DFT results

PtRhScY [P4mm] by r2SCAN => lattice parameter a 3.345 Å, c lattice constant 6.727 Å, volumetric mass density 9.531 g/cc, average nearest-neighbor distance 2.859 Å, minimum distance between any two atoms 2.813 Å